Simulation summary

| compound | space group | theory | formation energy [eV/atom] |
|---|---|---|---|
| NbTa<sub>6</sub>W<sub>2</sub> | C2/m | DFT (r2SCAN) | -0.04 |
| erbium gallium garnet (Er<sub>3</sub>Ga<sub>5</sub>O<sub>12</sub>) | - | DFT (r2SCAN) | -2.85 |
| Fe<sub>9</sub>HfY<sub>2</sub> | R-3m | DFT (r2SCAN) | 0.02 |
| InPt<sub>2</sub>Sc | Cmcm | DFT (r2SCAN) | -0.99 |